Calculated properties

DFT-PBEsol predicts that a substitutional Au impurity at the Cd site in CdY2Ge2 in P4/mbm, no. 127 (1 out of 6) has an average DOS within approximately ±0.4 eV of the Fermi level of 0.346 states/eV per atom. SOGGA11 gives a neutral Cu antisite on the Mg site in CuAu2Y3Mg3 in P31m, no. 157 (cell size N_atoms = 27) an average DOS within approximately ±0.4 eV of the Fermi level of 0.789 states/eV per atom. DFT-PBEsol predicts that Se substituting for Te in ScPd5Te in P4/mmm (1 in 4) has an average DOS within approximately ±0.4 eV of the Fermi level of 0.373 states/eV per atom. HSE12 gives a substitutional F impurity at the O site in Zr3HfO in R-3m, no. 166 (1 out of 7) an average DOS within approximately ±0.4 eV of the Fermi level of 0.497 states/eV per atom. DFT (r2SCAN) predicts that a substitutional Ge impurity at the As site (6-fold site) in SrAs3 in C2/m, no. 12 (dopant: Ge, 8.33%) has an average DOS within approximately ±0.4 eV of the Fermi level of 0.146 states/eV per atom. TM predicts that a neutral vacancy on the Nb sublattice (next to 4 Cr and 4 Nb) in CrNb3 in Fm-3m, no. 225 (cell size N_atoms = 32) has an average DOS within approximately ±0.4 eV of the Fermi level of 1.175 states/eV per atom. HSEsol gives ordered Ta1.5Nb0.5VC3 in P4mm, no. 99 an average DOS within approximately ±0.4 eV of the Fermi level of 0.341 states/eV per atom. DFT (r2SCAN) predicts that a neutral Au antisite on the Ge site (site 2 of 3) in AuIr3Ca2Ge4 in P-4m2, no. 115 (cell size N_atoms = 30) (remark: doubtful: the average over energy may be far from the value at the Fermi level itself, and can even change the other way) has an average DOS within approximately ±0.4 eV of the Fermi level of 0.543 states/eV per atom. DFT (r2SCAN) gives a substitutional Ni impurity at the Al site in AlGa4Zn3Ca2 in P-4m2, no. 115 (1 out of 4) an average DOS within approximately ±0.4 eV of the Fermi level of 0.318 states/eV per atom. r²SCAN+rVV10 gives AlGaCu4TiSc in P4/mmm, no. 123 an average DOS within approximately ±0.4 eV of the Fermi level of 0.290 states/eV per atom. r²SCAN+rVV10 predicts that substitutional Pt in 3C-Ag (dopant: Pt, 12.5%) has an average DOS within approximately ±0.4 eV of the Fermi level of 0.246 states/eV per atom. OFR2 gives a substitutional In impurity at the Si site in Y6Si2SbTe3 in P-1, no. 2 (1 out of 6) an average DOS within approximately ±0.4 eV of the Fermi level of 0.281 states/eV per atom. DFT-PBEsol predicts that RhRu5 in R32, no. 155 has an average DOS within approximately ±0.4 eV of the Fermi level of 0.854 states/eV per atom. DFT (LDA) predicts that Pd3Ir in I4/mmm, no. 139 has an average DOS within approximately ±0.4 eV of the Fermi level of 1.406 states/eV per atom. DFT-PBEsol predicts that IrRu5 in P-62m, no. 189 has an average DOS within approximately ±0.4 eV of the Fermi level of 0.808 states/eV per atom. r²SCAN+SOC gives a neutral vacancy on the Ti sublattice (next to 6 N) in TaTi3C2N2 in R-3m, no. 166 (cell size N_atoms = 32) an average DOS within approximately ±0.4 eV of the Fermi level of 0.278 states/eV per atom. HISS gives a neutral H interstitial in Sr2Zn3Al4Si in P-4m2 (30-atom cell) an average DOS within approximately ±0.4 eV of the Fermi level of 0.246 states/eV per atom. r²SCAN+rVV10 predicts that RuMn4Nb5 in P4/mmm, no. 123 has an average DOS within approximately ±0.4 eV of the Fermi level of 0.491 states/eV per atom. MS-PBEl gives Al8RhTi15C8 in P3m1, no. 156 an average DOS within approximately ±0.4 eV of the Fermi level of 0.449 states/eV per atom. DFT-PBEsol predicts that PbSnTi4Ta2 in C2, no. 5 has an average DOS within approximately ±0.4 eV of the Fermi level of 1.278 states/eV per atom and an enthalpy of mixing ΔH_mix from the F4132 end members Ti6SnPb and Ta6SnPb of 7.963 meV per atom. WC gives BSiGeAs in P-4, no. 81 an average DOS within approximately ±0.4 eV of the Fermi level of 0.055 states/eV per atom. hybrid DFT (HSE06) gives Al3GaCo3 in R-3m, no. 166 an average DOS within approximately ±0.4 eV of the Fermi level of 0.264 states/eV per atom, a spin polarization P close to the Fermi level of 23.68 % and a highest spin magnetic moment among all atomic sites of 0.573 μ_B. hybrid DFT (HSE06) predicts that a substitutional Ge impurity at the In site (site 1 of 6) in In6Ag4Au5 in Cm, no. 8 (1 out of 18) has an average DOS within approximately ±0.4 eV of the Fermi level of 0.310 states/eV per atom. hybrid DFT (HSE06) gives a neutral vacancy on the Sn sublattice (6-fold site) in Sn2Ru3S2 in R-3m, no. 166 (cell size N_atoms = 28) an average DOS within approximately ±0.4 eV of the Fermi level of 0.602 states/eV per atom.